Computed values

At the r2SCAN level, the La_Hf defect in HfO2 (Pca2_1) (total magnetic moment 2 μB for q = +1 and 1 μB for q = 0, metastable configuration at q = 0) (remark: the same atoms are lower as another defect; the host itself traps this carrier about as well; this method missed its lab check) shows an E(+/0) - E_VBM of 0.03 eV and an E_CBM - E(+/0) of 4.91 eV.
According to rev-vdW-DF2, Ni on Mo's site beside an adatom of H in free-standing monolayer 2H-MoS2 (remark: such values missed their lab check) has an E(-/2-) - E_VBM of 2.41 eV, an E_CBM - E(-/2-) of -0.68 eV and a position of the -1/-2 defect transition level relative to E_vac of -3.75 eV.
According to HSE06, the Re_Zn defect in zinc blende ZnS (remark: spin-orbit coupling matters here, and is left out; less sure for a partly filled d or f shell; the host's gap may be too narrow) has an E(2+/+) - E_VBM of 0.70 eV, an E_CBM - E(2+/+) of 2.68 eV, an E(+/0) - E_VBM of 2.24 eV and an E_CBM - E(+/0) of 1.13 eV.
According to HSE06, vanadium at the Ge position in rutile GeO2 (P4_2/mnm) (minimum-energy configuration at every charge state) (remark: not checked against measurements) has an E(+/0) - E_VBM of 0.74 eV, a pressure coefficient of the (+1/0) charge transition level with respect to the valence band edge of -2 meV/GPa and a pressure derivative of the (+1/0) level depth below the conduction-band minimum of 54 meV/GPa.
At the dielectric-dependent range-separated hybrid r2SCAN level, Nb on W's site beside O on Se's site in free-standing monolayer 2H-WSe2 (remark: such values missed their lab check) shows an E(0/-) - E_VBM of 0.86 eV, an E_CBM - E(0/-) of 1.72 eV and a position of the 0/-1 defect transition level relative to E_vac of -4.91 eV.
At the HSEsol level, Hf on Al's site next to Sr on La's site in rhombohedral LaAlO3 (R-3c) (in its lowest form at each charge) (remark: one charge would lose its carrier to a band; not checked against measurements) shows an E(2+/+) - E_VBM of 0.00 eV.
According to HSE06, the Re_Dy defect in bixbyite Dy2O3 (Wyckoff 8a site, 6-fold coordinated by O, mean neighbour distance 2.28 Å) (remark: spin-orbit coupling matters here, and is left out; less sure for a partly filled d or f shell; the host's gap may be too narrow) has an E(4+/3+) - E_VBM of 1.00 eV, an E_CBM - E(4+/3+) of 4.46 eV, an E(3+/2+) - E_VBM of 1.76 eV, an E_CBM - E(3+/2+) of 3.70 eV, an E(2+/+) - E_VBM of 2.35 eV and an E_CBM - E(2+/+) of 3.11 eV.
At the HSE06 level, the V_Ti defect in tetragonal SrTiO3 (I4/mcm) (total magnetic moment 0 μB for q = 0 and 1 μB for q = -1, metastable configuration at q = 0) (remark: a lower electronic state was found; one charge is never the lowest (negative U); one charge would lose its carrier to a band; depends on the cell's size; the host itself traps this carrier about as well; may include a distortion of the host itself) shows an E(0/-) - E_VBM of -0.02 eV and an E_CBM - E(0/-) of 3.38 eV.
According to r2SCAN with HSE06 band edges, Si on O's site in cubic Sc2O3 (Ia-3) (remark: an unsure finite-size correction; the host's gap may be too narrow) has an E(6+/4+) - E_VBM of 2.50 eV and an E_CBM - E(6+/4+) of 3.19 eV.
According to DD-r2SCAN, Ge on Al's site next to Li on Al's site in wurtzite AlN (P63mc) (in its lowest form at each charge) (remark: the spin is unsure; its two charges lie on unlike sites or axes; not checked against measurements) has an E(+/0) - E_VBM of 1.17 eV, a pressure coefficient of the (+1/0) charge transition level with respect to the valence band edge of -8 meV/GPa and a pressure derivative of the (+1/0) level depth below the conduction-band minimum of 52 meV/GPa.
According to r2SCAN, the Tc_Si defect in alpha-quartz SiO2 (P3_221) (total spin moment of 4 μB in the -1 charge state and 3 μB in the -2 charge state) (remark: this method missed its lab check) has an E(-/2-) - E_VBM of 6.21 eV and an E_CBM - E(-/2-) of 0.40 eV.
According to HSE06, the F_O-V_O complex in alpha-Al2O3 (total magnetic moment 0 μB for q = +3 and 1 μB for q = +2, metastable configuration at q = +3) (remark: the pair isn't bound at some charges) has an E(3+/2+) - E_VBM of 3.05 eV and an E_CBM - E(3+/2+) of 5.07 eV.
At the r2SCAN level, the Mg_Si-Si_C complex in 4H-SiC (on the quasi-cubic site of C and the quasi-cubic site of Si, net spin 1 μB at charge +3 and 2 μB at charge +2) (remark: it has rearranged away from the named sites; one charge is never the lowest (negative U); this method missed its lab check) shows an E(3+/2+) - E_VBM of 0.85 eV and an E_CBM - E(3+/2+) of 1.75 eV.
At the DD-RSH-CAM level, the Li_Zn defect in MgZnSe2 (P-4m2) (chemically ordered alloy) (remark: a lower state may be missing; this method missed its lab check) shows an E(+/-) - E_VBM of 0.74 eV and an E_CBM - E(+/-) of 3.01 eV.
According to r2SCAN, the Ag_Sn defect in rutile SnO2 (P4_2/mnm) (total spin moment of 1 μB in the 0 charge state and 2 μB in the -1 charge state) (remark: this method missed its lab check) has an E(0/-) - E_VBM of 0.88 eV and an E_CBM - E(0/-) of 0.90 eV.
At the r2SCAN level, the Mg_Hf-V_O complex in HfZrO4 (Pc) (O site, 2 Hf + 2 Zr neighbours at a mean 2.19 Å, net moment 1 μB at charge -1 and 0 μB at charge -2, metastable form at charge -1) (remark: this method missed its lab check) shows an E(-/2-) - E_VBM of 3.57 eV and an E_CBM - E(-/2-) of 0.90 eV.